Calculated properties

Formula	Space group	System	Theory	Remark	Result
cyclo[CH(SiCl3)CHCHCHCH] adsorbate on C54-structured TiSi2(111) with Si termination	-	-	rev-vdW-DF2	-	change in zero-point energy upon adsorption 0.02 eV; net QTAIM charge on the adsorbate -1.09 e; ΔΦ_ads at an area of 1.36 nm² per adsorbate 0.04 eV; highest harmonic wavenumber of the adsorbate 3115 cm-1
amorphous In-Ga-Zn-O (In:Ga:Zn = 10:1:1)	-	O atom (bonded to 4 In; 3.33 Å from the defect) at an O vacancy (charge +2; the missing O was bonded to 3 In; nearest metals In at 2.1 Å, In at 2.3 Å, In at 2.5 Å, In at 2.9 Å and In at 3.4 Å)	r2SCAN	such values missed their lab check; a learned potential made the glass	nuclear quadrupole coupling constant C_Q of ¹⁷O 3.23 MHz; asymmetry parameter η of the electric field gradient tensor 0.70
CuAl2	I4/mcm, No. 140	migration of the B interstitial, fastest direction: [001], at 1 bar B2H6 and 1 bar H2, dilute limit, compound formation neglected	RPBE + harmonic transition-state theory on rescaled r²SCAN geometries and vibrations	not checked against measurements	log10 P (permeability in atoms/m/s, T = 100 °C) 11.2
hydroxylated monoclinic ZrO2(001), with 7.5 bridging OH per nm²	-	reaction O-H* + O-Hf(C5H5)(NMe2)2* → (O)2Hf(C5H5)(NMe2)* + HNMe2 (later ligand exchange; following O-H* + HfCp(NMe2)3 → O-Hf(C5H5)(NMe2)2* + HNMe2; the grafted Hf is bonded to two O and one OH of the surface), 1.07 nm² cell	r²SCAN+rVV10	this method missed its lab check on barriers	reaction barrier 0.41 eV; reverse barrier from the adsorbed products 0.44 eV; overall reaction barrier, maximum energy rise from any state to a subsequent state, including product desorption 0.94 eV
InGaZnO4 in a low-density amorphous state at 4.75 g/cm³	-	In atom (bonded to 5 O at 2.04 to 2.61 Å), defect-free quenched configuration #4	r²SCAN with semicore states	such values missed their lab check, which had only other elements; a learned potential made the glass	¹¹⁵In nuclear quadrupole coupling constant (C_Q) -246 MHz
gaseous CrH2⁻	-	anion of: chromium dihydride	ωB97M-V//ωB97X-D3(BJ)	-	GS spin multiplicity 6
diamond-cubic Ge	Fd-3m	Cu on Ge's site, charge -3, no free-carrier scattering, 1e20 defects/cm³	PBEsol (partly with r²SCAN force constants) + T-matrix and Boltzmann transport	the same calculation in r2SCAN missed its lab check on dopants that give free carriers; from a small supercell, whose images affect the defect strongly; the host's gap nearly or wholly closes in this functional; sensitive to a small gap between the defect's levels	reduction in lattice thermal conductivity at 300 K 36 %; additional thermal resistivity at 300 K 12 m K/kW
periclase (MgO)	-	O self-interstitial, +1 charge state, S = 1/2, approximate C2h symmetry	PBEsol on HSE06 geometries	-	sum of Mg atomic spin populations 0.01 electrons; sum of O atomic spin populations 0.99 electrons
amorphous SiOCN with 11 at.% H (Si40O40N18C10H14 model)	-	reaction Si-C + NH3 → Si-NH2 + H-C of one molecule with one Si-C bond, at one 1.89 Å bond picked for a low transition state, with the attacked Si bonded to 2 O, 1 N and 1 C, and the leaving C to 2 H and 2 Si at angles of 101°, 111° and 118° to the bond	transition-state theory on r²SCAN+rVV10	not checked against measurements; the glass is a bond-switching model; may be several orders of magnitude too high; no tunnelling or back reaction	log10 of the reaction rate constant k in s⁻¹ at 25 °C, starting from the molecular precursor state beside the bond -8.8; lg r at 25 °C (reaction frequency r per bond in s⁻¹, gas uptake equilibrated at 1 bar) -14.0
Cl-Si(100) surface (2×1, 1 Cl on each dimer atom)	-	etch step (*Si)2(*SiCl)Si• + CF4(g) → (*Si)2(*SiCl)SiF + CF3(g) (the dangling bond taking F from CF4), 1.18 nm² slab model	HSE06-D3(BJ)//r²SCAN+rVV10	not checked against measurements	reactant adsorption energy (negative if bound) -0.13 eV; ΣE(isolated products) − ΣE(isolated reactants) -0.08 eV; energy of reaction from infinitely separated reactants to surface-bound products prior to desorption -0.21 eV; E_des of the gaseous product 0.13 eV
beta-Si3N4	P63/m, No. 176	Al–C complex (Al_Si–C_N), charge +1, spin 1/2, on the N site with 3 Si at a mean 1.73 Å, about C1 symmetry, nucleus: N with 2 Si at 1.71 Å and 1 Al at 1.79 Å, 3.07 Å from the atom with the most spin	r²SCAN on HSE06 geometries	-	¹⁴N quadrupole coupling constant e²qQ/h -1.53 MHz; N↑ − N↓ in the atom's Voronoi cell 0.059 electrons
non-polar orthorhombic (Pbcn) Hf0.5Zr0.5O2 with Ti on 6.25% of the cation sites	-	clamped to the polar phase's (001) plane at -1% biaxial strain, in its own lowest orientation, one quasi-random Hf15Zr15Ti2O64 cell	r²SCAN+rVV10	-	effective coordination number around Ti 5.6; mean bond length around Ti 1.970 angstrom; effective coordination number around Hf 5.8; mean bond length around Hf 2.082 angstrom; effective coordination number around Zr 5.8; mean bond length around Zr 2.099 angstrom
polar orthorhombic (Pca21) ZrO2 with La on 6.25% of the cation sites and compensating vacancies on 1.56% of the O sites	-	(111) film at +2% biaxial strain, one quasi-random Zr30La2O63 cell, single domain, axis 1 the long one and 3 along the polarization as counted from fluorite	PBEsol	not checked against measurements	piezoelectric coefficient e33 -1.69 C m⁻²; piezoelectric coefficient e31 -2.65 C m⁻²; piezoelectric coefficient e32 -2.36 C m⁻²; piezoelectric coefficient e15 -0.41 C m⁻²; piezoelectric coefficient e24 0.77 C m⁻²
S_Al at the RuAl(110)//Ti(0001) CSL interface	-	one solute per 1.26 nm² of interface, lattice-matched at 10:18 surface cells with a 5.3° twist, mismatch strain of -2.2% and -4.2% taken up by Ti	r2SCAN	not checked against measurements; an idealized interface, with no sites tried inside the Ti	minimum segregation energy over all sites, relative to a substitutional site in bulk RuAl (negative if bound) -0.51 eV
two-atom system of uncharged He and Se in free space	-	spin treatment: unrestricted, state: lowest found	scalar-relativistic r²SCAN	-	number of excess majority-spin electrons at a distance of 0.3 Å 0.00; number of excess majority-spin electrons at a distance of 0.35 Å 0.00; number of excess majority-spin electrons at a distance of 0.4 Å 0.00; number of excess majority-spin electrons at a distance of 0.45 Å 0.00; number of excess majority-spin electrons at a distance of 0.5 Å 0.00; number of excess majority-spin electrons at a distance of 0.6 Å 0.00
gas-phase reaction AlMeCl2 → AlMeCl + Cl	-	-	ωB97M-V//PBE0-D3(BJ)	not checked against measurements	bond strength as the dissociation enthalpy at T = 298 K 503.8 kJ/mol; Gibbs energy change on reaction at 298 K and 1 bar 463 kJ/mol; Gibbs energy change on reaction at 500 K and 1 bar 435 kJ/mol; Gibbs energy change on reaction at 700 K and 1 bar 406 kJ/mol
LaRh2B2C	I4/mmm, No. 139	at the r2SCAN equilibrium geometry	r²SCAN + spin-orbit coupling + Boltzmann transport with a constant mean free path	the same calculation in r2SCAN missed its lab check	single-band carrier concentration at 295 K from the absolute value of the mean R_H 2.89 ×10²² cm⁻³; Hall mobility per nm of mean free path at 295 K 1.47 cm²/(V s)
single Cu atom on suspended pristine single-layer h-BN, 6% biaxial tension applied	-	adatom at its adsorption site, supercell with 72 sheet atoms	r²SCAN+rVV10	-	HOMO energy referenced to vacuum at the atom-bearing face -4.16 eV; LUMO level, with the atom-side vacuum level as zero -2.58 eV
defect complex of an oxygen vacancy and an added fluorine atom near the a-HfO2/a-InGa3Zn2O8 heterointerface	-	a-HfO2 side of interface 1, d = 1.0 Å	r2SCAN	one site in one model; includes a wider rearrangement of the stack; a lower structure may be missing; not checked against measurements	binding energy with respect to atomic F (positive = exothermic binding) at E_F = E_V of amorphous InGa3Zn2O8 3.24 eV; E_b(F) at E_F = midgap of a-InGa3Zn2O8 (vs. free F atom, E_b > 0 means bound) 4.09 eV; binding energy of F relative to a free F atom (positive if bound), Fermi level at the CBM of amorphous InGa3Zn2O8 4.95 eV
alpha-quartz SiO2	P3221, No. 154	Re substitutional on Si, net magnetization 4 μB (q = -1), 3 μB (q = -2), metastable geometry for q = -1	HSE06	a lower electronic state was found; such energies were too low in their lab check	vertical optical ionization energy, electron to the conduction band, initial charge state -2 4.72 eV; E_em for hole capture at q = -2 (vertical, if radiative) 3.11 eV
anatase TiO2	-	vacancy–H complex (V_Ti–H_i), charge -3, C1 symmetry, local vibrational mode: the highest of 2, mainly a stretch of O-H	HSE06 at r²SCAN's lattice	rough, as the stretch pulls hard on its neighbours	harmonic vibrational wavenumber 3405 cm-1
orthorhombic antipolar polymorph of Hf0.5Zr0.5O2 with Pbca symmetry	-	film constrained in plane to the (111) net of the polar phase, biaxially strained by -2%, own lowest-energy orientation, alloy modeled by one Hf16Zr16O64 SQS	HSE06 on r²SCAN+rVV10 geometries	not checked against measurements	theoretical VBM–CBM gap 5.71 eV
α-GaN	-	vacancy–vacancy complex (V_Ga–V_N), net magnetization 1 μB (q = +3), 2 μB (q = +2)	HISS	the spin is unsure; may be a broken-symmetry spin state; such values missed their lab check	Franck–Condon relaxation energy in charge state +3 after a vertical transition from charge state +2 0.74 eV; dimensionless Huang–Rhys coupling constant S for the defect relaxing in charge state +3 from its charge +2 geometry 19; effective phonon energy at charge +3, +3/+2 configuration coordinate 35 meV; Franck–Condon relaxation energy in charge state +2 after a vertical transition from charge state +3 0.70 eV; dimensionless Huang–Rhys coupling constant S for the defect relaxing in charge state +2 from its charge +3 geometry 17; effective phonon energy at charge +2, +3/+2 configuration coordinate 35 meV
Zn_Ir defect 0.6 Å beneath the Si-terminated (011) surface of IrSi	-	unit cell with b < a < c	BEEF-vdW on rescaled rev-vdW-DF2 geometries	the same calculation in rev-vdW-DF2 missed its lab check on pure metals; reference state: a whole plane shifted sideways, so it may depend on the slab's size	ΔE_seg (this site minus the equivalent site at 3.5 Å depth) -0.22 eV